First-principles data

[HSE06] HfNb2C3 (P-3m1), tungsten incorporated on the niobium sublattice (W_{Nb}), 1 out of 8 (remark: doubtful: the cell isn't fully relaxed): ΔE_sub = 1.74 eV
[PBEsol] Hf4SiP (P4/mcc), tantalum incorporated on the hafnium sublattice (Ta_{Hf}), 1 out of 16: ΔE_sub = 0.51 eV
[r2SCAN] Pd7SnSb2 (Fmmm), Cd substituting for Sb, 1 in 6: ΔE_sub = 0.58 eV
[PBEsol] LaO2 (P-1), chlorine incorporated on the oxygen sublattice (Cl_{O}) (site 3 of 3), 1 out of 18: ΔE_sub = -0.52 eV
[PBEsol] pyrite-type RuS2, chlorine incorporated on the sulfur sublattice (Cl_{S}), 1 out of 16: ΔE_sub = 1.30 eV
[r2SCAN] MgZr3 (P4/mmm), niobium incorporated on the zirconium sublattice (Nb_{Zr}) (next to 12 Zr), 1 out of 27: ΔE_sub = 0.46 eV
[r2SCAN] LaRhSb2 (C2/m), palladium incorporated on the rhodium sublattice (Pd_{Rh}), 1 out of 8 (remark: doubtful: the cells may differ in a second way, such as a distortion that only some of them made, so their differences needn't come from the stated change): ΔE_sub = -0.17 eV
[MACE-MPA-0 (machine-learned potential)] Hf3Pd4Bi2Sb2 (Fmm2), scandium incorporated on the hafnium sublattice (Sc_{Hf}) (site 2 of 2), 1 out of 9: ΔE_sub = -0.89 eV
[HSE06] Hf5ZrTi2N4 (P1), fluorine incorporated on the nitrogen sublattice (F_{N}) (next to 3 Hf, 2 Ti and 1 Zr), 1 out of 12: ΔE_sub = 0.73 eV
[r²SCAN+D3(BJ)-ATM] cubic pyrochlore Ca2Ta2O7, sulfur incorporated on the oxygen sublattice (S_{O}) (next to 2 Ta), 1 out of 28: ΔE_sub = 4.64 eV
[MACE-MPA-0 (machine-learned potential)] RhHg2 (P4/mmm), magnesium incorporated on the mercury sublattice (Mg_{Hg}), 1 out of 16: ΔE_sub = -0.86 eV
[HSE06] LaRhAsO (P4/nmm), Si substituting for As, 1 in 8: ΔE_sub = -0.30 eV
[r²SCAN+rVV10] ordered Cd0.75Zn0.25S (P3m1), copper incorporated on the zinc sublattice (Cu_{Zn}) (site 1 of 2), 1 out of 6 (remark: doubtful: it includes the strain energy of another functional's geometry): ΔE_sub = 1.97 eV
[PBEsol] Ir2CoPt (P4mm), palladium incorporated on the cobalt sublattice (Pd_{Co}), 1 out of 8: ΔE_sub = 0.29 eV
[r²SCAN+rVV10] clinopyroxene MgGeO3 (C2/c), Sc substituting for Mg (site 2 of 2), 1 in 8 (remark: doubtful: it includes the strain energy of another functional's geometry): ΔE_sub = -0.22 eV
[MACE-MPA-0 (machine-learned potential)] CsCl-type VRu, antimony incorporated on the vanadium sublattice (Sb_{V}), 1 out of 16: ΔE_sub = 0.58 eV